According to r2SCAN, Y2PdPtSb2 (#6) has a shortest Pd–Sb distance of 2.83 angstrom, a shortest Pt–Sb distance of 2.84 angstrom, a shortest Y–Pd distance of 2.84 angstrom and a shortest Y–Pt distance of 2.84 angstrom. According to r2SCAN+U, Ag3UI2Br6 (#12) has a shortest U–Br distance of 2.70 angstrom and a shortest Ag–I distance of 2.78 angstrom.